{"formula": "Ti3B8", "sg": "C2/m, monoclinic", "xc": "GGA-PBE", "net magnetization [Bohr magnetons per atom]": 0.00}
{"formula": "Cs4MgP2", "sg": "R-3m", "xc": "HSE06 hybrid DFT", "theoretical E_gap [eV]": 1.16}
{"formula": "Rb2Bi2(SeO3)3F2", "sg": "Cm", "xc": "r2SCAN meta-GGA", "crystallographic density Dx [g/cm³]": 5.51, "decomposition energy (negative if stable) [meV/atom]": -30, "cohesive energy of the solid [eV/atom]": 3.78}
{"formula": "KSbP2Se6", "sg": "P21, monoclinic", "xc": "r²SCAN+rVV10", "ΔE for Se(s) release [eV/atom]": 0.27, "first-step mass loss due to Se release [%]": 34.0}
{"formula": "Ta5NbMn6C2", "sg": "I41md, tetragonal", "xc": "r2SCAN meta-GGA", "formation enthalpy [eV/atom]": -0.31}
{"formula": "CoMnO2", "sg": "I-42d, tetragonal", "xc": "r²SCAN+U", "crystallographic density Dx [g/cm³]": 4.83, "decomposition energy (negative if stable) [meV/atom]": 14}
{"formula": "Sr3Pt17Au5", "sg": "C2/m, monoclinic", "xc": "GGA-PBEsol", "net magnetization [Bohr magnetons per atom]": 0.00}
{"formula": "KSnAs", "sg": "P-43m, cubic", "xc": "r2SCAN meta-GGA", "formation enthalpy [eV/atom]": -0.38}
{"formula": "Rb2CaH4", "sg": "I4/mmm, tetragonal", "xc": "G0W0 with the Bethe-Salpeter equation (from r²SCAN)", "theoretical G0W0+BSE optical gap [eV]": 5.10, "lowest zero-momentum exciton energy EX (G0W0/BSE) [eV]": 5.10, "theoretical exciton binding energy included in the optical gap [eV]": 1.05}
{"formula": "LiHfZrN3", "sg": "R-3m", "xc": "r2SCAN meta-GGA", "formation enthalpy [eV/atom]": -1.58}
{"formula": "YCuTe2", "sg": "Pnma", "xc": "r2SCAN meta-GGA", "net magnetization [Bohr magnetons per atom]": 0.00}
{"formula": "BaGaGeH", "sg": "P3m1, trigonal", "xc": "GGA-PBE", "net magnetization [Bohr magnetons per atom]": 0.00}
{"formula": "mercurous tungstate (Hg2WO4)", "sg": "C2/c, monoclinic", "xc": "HSE06 hybrid DFT", "theoretical E_gap [eV]": 2.79}
{"formula": "FeNi3Al2Si2", "sg": "P21", "xc": "r2SCAN meta-GGA", "crystallographic density Dx [g/cm³]": 6.18, "cohesive energy of the solid [eV/atom]": 4.91, "DOS(EF) [per eV per atom]": 0.274}
{"formula": "Pb2MgOsO6", "sg": "I4/m, tetragonal", "xc": "r2SCAN meta-GGA", "formation enthalpy [eV/atom]": -1.57}
{"formula": "Ba2ZnBr4F2", "sg": "Pm", "xc": "r2SCAN meta-GGA", "bulk modulus K [GPa]": 28}